Within HSE12, monoclinic silver(I) sulfite (P2_1/c, No. 14) is found to have a computed smallest direct gap of 4.259 eV. Experiment gives it an optical gap of 3.31 eV (powder, UV-vis diffuse reflectance). Within LDA, a (110) thin film of PtZnIn (approximately 11 Å thick, with Ga on the outermost In sites) (remark: doubtful: the k-mesh, or the interpolation on it, may be too coarse) is found to have a work function of 4.40 eV. Within r2SCAN-L, monoclinic TiPtAg (P2/m, No. 10) is found to have a mean density of states in a window of roughly ±0.4 eV centred on EF of 0.884 states/eV per atom, a near-EF spin polarization of 26.70 % and a max. atomic spin moment ms of 0.753 Bohr magnetons. Within r²SCAN, In substituting for Sn (site 1 of 2) in Au4Hf2ZrSn4 (Fmm2) (1 in 12) is found to have a cell parameter a of 9.090 angstrom, a unit-cell parameter b of 9.081 angstrom, a c lattice constant of 12.88 angstrom, a ⟨d⟩ from the doped site to its 4 NNs of 2.830 angstrom and a relative change in volume per atom of 0.254 %. The neutral oxygen vacancy (V_{O}) in hexagonal Sc3ZnO (P6_3/m, No. 176) (30-atom supercell, elemental reference states) was studied in r²SCAN, where its formation enthalpy equals 6.40 eV. Within PBEsol+DMFT, a (001) slab of tetragonal Mn2Ge (I4/mmm, No. 139) (film thickness 18.4 Å) is found to have a largest persistent d-electron local moment in the paramagnet of 2.477 Bohr magnetons and a largest instantaneous d-electron local moment of 2.929 Bohr magnetons. Within r²SCAN, Ag substituting for W in WP2 (Cmc21) (25% Ag) (remark: doubtful: the average over energy may be far from the value at the Fermi level itself, and can even change the other way) is found to have a mean density of states in a window of roughly ±0.4 eV centred on EF of 0.257 states/eV per atom. Within r2SCAN+D3(BJ), monoclinic Hf2ZrTi2S10 (C2/m, No. 12) (remark: doubtful) is found to have an electron effective mass of 0.75 m_0. trigonal HgMg2Se2Te (P3m1, No. 156) was studied in WC, where its computed band gap equals 0.49 eV. orthorhombic Pt5NiAs (Pmmm, No. 47) was studied in PBEsol, where its cell parameter a equals 3.857 angstrom, its unit-cell parameter b equals 3.859 angstrom and its c lattice constant equals 7.142 angstrom. A neutral Ge vacancy (site 11 of 13) in Sn2Ge13Si (Cm) (32-atom cell) was studied in HSE06, where its mean density of states in a window of roughly ±0.4 eV centred on EF equals 0.125 states/eV per atom. orthorhombic Pb4Ti2ZrSnO12 (Fmm2, No. 42) was studied in HSE06, where its average distance from Zr to its 6 nearest neighbors equals 2.092 angstrom. Within r2SCAN+rVV10, platinum-site magnesium (Mg_{Pt}) (next to 3 Pt and 3 Te) in monoclinic Pt2Te3 (C2/m, No. 12) (substituted fraction x = 1/12) is found to have a mean density of states in a window of roughly ±0.4 eV centred on EF of 0.343 states/eV per atom. Within WC, a (111) slab of cubic Rb2NbCl6 (Fm-3m, No. 225) (film thickness 5.7 Å) is found to have a mean density of states in a window of roughly ±0.2 eV centred on EF of 1.283 states/eV per atom. cubic HfGe (Fm-3m, No. 225) was studied in r²SCAN, where its atomic volume equals 19.9 Å³ per atom. Within rVV10, oxygen-site chlorine (Cl_{O}) in monoclinic NiC4N2H8O4 (C2/m, No. 12) (substituted fraction x = 1/8) is found to have a total magnetic moment per cell of 5 Bohr magnetons and a max. atomic spin moment ms of 1.589 Bohr magnetons. tetragonal CsRbCd2As2 (P4mm, No. 99) was studied in MACE-MPA-0 (machine-learned potential), where its bulk modulus equals 17 GPa. Within r²SCAN, copper-site zinc (Zn_{Cu}) (site 1 of 2) in orthorhombic Cu3SbS4 (Pmn2_1, No. 31) (substituted fraction x = 1/12) is found to have a mean density of states in a window of roughly ±0.4 eV centred on EF of 0.306 states/eV per atom. Within optB88-vdW, hafnium-site zirconium (Zr_{Hf}) in monoclinic ScHfTe4 (P2/m, No. 10) (substituted fraction x = 1/4) (remark: doubtful: it includes the strain energy of another functional's geometry) is found to have an energy of substitution of -0.22 eV. Within r²SCAN, a (100) slab of tetragonal FrK2NbO4 (I-42m, No. 121) (film thickness 13.0 Å) is found to have a surface formation energy of 0.37 J/m2. Within PBEsol, a neutral Te-on-Cd antisite (site 3 of 4) in Cd4Zn2S5Te (Cm) (24-atom cell, from the pure elements) (remark: doubtful: it relaxed to a cell whose proportions differ from the given one's by over 8%) is found to have a formation enthalpy of 2.85 eV. Within HSE06, a (100) slab of orthorhombic Hg3Zn2Te5 (Imm2, No. 44) (film thickness 8.9 Å) is found to have a computed smallest direct gap of 1.682 eV. A (010) slab of monoclinic LuH2O2Cl (P2_1/m, No. 11) (film thickness 6.9 Å) was studied in HSE06, where its surface formation energy equals 0.44 J/m2. Within r2SCAN+rVV10, oxygen-site sulfur (S_{O}) (1-fold site) in rhombohedral trisilver arsenate (R3c, No. 161) (substituted fraction x = 1/16) is found to have an energy of substitution of 1.08 eV.